Se substituting for Te (site 2 of 3) in BaLaCuTe3 (space group Pnma) (8.33% Se) was studied in HSE, where its lattice parameter a equals 11.78 Å, its cell parameter along the b axis equals 4.538 Å, its lattice parameter c equals 14.90 Å, its average of the 2 shortest interatomic distances from the doping site equals 2.682 Å and its ΔV_atom/V_atom equals -2.147 %.

TiSi4TaC6 (space group No. 156) was studied in GGA-PBEsol, where its density of electronic states g(E) within roughly 0.4 eV on either side of the Fermi level equals 0.178 states/eV per atom.

Within HSE, the BaFeTeO6 (11-20) surface (space group No. 149) (7.6 Å slab) is found to have a largest local magnetic moment (spin contribution) of 4.106 Bohr magnetons.

Within GGA-PBEsol, TaPt2 (space group I4/mmm) is found to have a density of electronic states g(E) within roughly 0.2 eV on either side of the Fermi level of 0.410 states/eV per atom and a mean Fermi velocity ⟨vF⟩ of 5.141 10⁵ m/s.